First-principles data

r2SCAN ΔSCF on r2SCAN+rVV10 geometries predicts that a surface Hf atom (bonded to 6 O, and to O of the adsorbate; 1.5 Å below the adsorbate-free surface's top heavy atom) beside the adsorbed product of the step O-ZnEt* + H2O → O-Zn(OH)* + C2H6 (earlier: ZnEt2 binds at O-H and loses Et as C2H6) on hydroxylated m-HfO2(-111) with terminal and bridging OH coverages of 2.3 and 2.3 nm⁻² (0.76 nm⁻² coverage) (remark: its lab check passed, but had no case like this; its calibration, in a metal, may not carry over; the product may have lower forms; less sure for a transition metal in a compound) has a Hf 4f7/2 core-level binding energy (CLBE, from the surface's pre-adsorption vacuum level, aligned to one measured peak) of 21.46 eV.